formula & space group & functional & result \\
\hline
YbNiGe$_{2}$ & No. 71 & r2SCAN & electrons per atom (filled shells, Ge 4s) 1.3; band centre from the Fermi level (filled shells, Ge 4s) -8.72 eV; electrons per atom (filled shells, Ge 4p) 2.8; band centre from the Fermi level (filled shells, Ge 4p) -3.17 eV \\
DyGa3 & R-3m & r2SCAN & elastic constant (C11) 132 GPa; elastic constant (C12) 42.7 GPa; elastic constant (C13) 49.8 GPa; elastic constant (C33) 154 GPa; elastic constant (C44) 56.5 GPa; elastic constant (C14) 2.9 GPa \\
ThGeO$_{4}$ & No. 141 & HSE06 & theoretical band gap 5.82 eV \\
AgPt$_{2}$S$_{3}$ & No. 164 & r2SCAN & gap slope with pressure -36.4 meV/GPa; theoretical gap slope with log volume 2.42 eV; theoretical least direct gap slope with log volume 2.34 eV; hydrostatic bulk modulus 66.3 GPa \\
Ca$_{2}$Ag$_{3}$AlSn$_{4}$ & No. 115 & r2SCAN & resistivity times mean free path along worst axis 213 ×10⁻¹⁶ Ω m² \\
Mg$_{2}$Zn$_{3}$Al$_{2}$ & No. 12 & r2SCAN & wavelength (dip in reflectance) 660 nm; reflectance (dip in reflectance) 78 % \\
ordered YTe$_{0.5}$Se$_{0.5}$ & No. 160 & r²SCAN+rVV10 & states at the Fermi level 0.098 per eV per atom \\
MnSn$_{2}$ & No. 140 & r2SCAN & shear modulus 40.8 GPa; Young's modulus 98.5 GPa; Poisson ratio 0.21; density 7.68 g/cm³; hydrostatic bulk modulus 55.9 GPa; universal anisotropy index 0.05 \\
CrRh$_{2}$S$_{4}$ & No. 91 & r2SCAN & electrons per atom (filled shells, Cr 3d) 4.8; band centre from the Fermi level (filled shells, Cr 3d) -2.48 eV; electrons per atom (filled shells, Rh 4d) 7.9; band centre from the Fermi level (filled shells, Rh 4d) -2.80 eV; electrons per atom (filled shells, S 3p) 4.4; band centre from the Fermi level (filled shells, S 3p) -4.26 eV \\
Ba$_{2}$UO$_{5}$ & No. 15 & r²SCAN shifted to the HSE06 gap + spin-orbit coupling & refractive index at long wavelengths 1.93; electronic permittivity 3.73; refractive index at 589 nm 1.97; birefringence at long wavelengths 0.079; birefringence at 589 nm 0.078; Abbe number 32 \\
SrV6O11 & P21/m & r²SCAN+U & shear modulus 89.3 GPa; Young's modulus 232 GPa; Poisson ratio 0.30; density 4.95 g/cm³; hydrostatic bulk modulus 194 GPa; universal anisotropy index 0.14 \\
Tl$_{3}$Pu$_{2}$TiTe$_{6}$ & No. 12 & HSE06 & theoretical least direct gap 1.07 eV \\
YCo$_{2}$Sb$_{2}$ & No. 129 & r2SCAN & states at Fermi level with spin-orbit coupling 0.52 per eV per atom \\
thallium lead uranium selenide Tl₂Pb₂USe₆ & C2/m & r²SCAN+rVV10 & volume 31.6 Å³/atom \\
Sc$_{6}$Pd$_{5}$Al & No. 65 & r2SCAN & resistivity times mean free path along worst axis 13.5 ×10⁻¹⁶ Ω m² \\
La2Ag3 & Fdd2 & r2SCAN & width of hyperbolic range 0.00 eV; mean interband ε2 from 800 to 2500 nm 47 \\